r²SCAN gives rhombohedral Hf3N2 in R3m a width of the hyperbolic region of 0.00 eV and an average interband ε₂ between 800 and 2500 nm of 34. r²SCAN gives orthorhombic LaGa2Al in Ama2 an E_f of -0.6 eV/atom. r²SCAN predicts that monoclinic Ag3Au7Zn2 in P2/m has a CIELAB lightness L* of 89, a CIE 1976 a* coordinate of 1, a CIE 1976 b* coordinate of 14 and a C* of 14. r²SCAN predicts that cubic HfNi4Au in F-43m has a shortest Ni–Ni distance of 2.38 Å, a shortest Hf–Ni distance of 2.80 Å and a shortest Ni–Au distance of 2.80 Å.